- Cd2HgF6 (space group P-3m1), -3% biaxial strain in the (0001) plane: DFT (r2SCAN) strain along the (0001) plane normal 4.576 %